At the PET-OMat-S (machine-learned potential) level, Nb3W2 (I4/mmm) shows a shear modulus (Hill average) of 44.20 GPa, a Young's modulus (Hill average) of 123.9 GPa, an elastic constant C11 of 307.9 GPa, an elastic constant C12 of 165.7 GPa, an elastic constant C13 of 162.6 GPa and an elastic constant C33 of 304.1 GPa.

According to PBEsol, Ga5In3N8 (P3m1) has a lowest optical phonon at the zone centre (negative if imaginary) of 42.21 cm⁻¹, a mean lattice thermal conductivity at 300 K of 56.88 W/(m K), a lattice thermal conductivity across the c axis at 300 K of 70.62 W/(m K), a lattice thermal conductivity along the c axis at 300 K of 29.41 W/(m K) and a mean lattice thermal conductivity at 300 K with a single isotope of each element of 61.07 W/(m K).

At the HSE06 level, TiNbCr4 (F-43m) shows a lowest optical phonon at the zone centre (negative if imaginary) of 217.2 cm⁻¹.

At the HSE06 level, SrAuSb (P-6m2) (+0.8% uniaxial strain along [11-20]) shows a theoretical band gap of 0.0 eV.